1. monoclinic Mg<sub>2</sub>Mo<sub>3</sub>O<sub>8</sub> (No. 12): r²SCAN shear modulus (VRH average) 53.97 GPa, Young's modulus (Voigt–Reuss–Hill average) 146.4 GPa, Poisson's ratio (Voigt–Reuss–Hill average) 0.356, longitudinal sound speed in the polycrystalline material 6.665 km s⁻¹, transverse acoustic velocity v<sub>T</sub> in polycrystalline form 3.151 km s⁻¹, Debye characteristic temperature from elastic data 475.9 K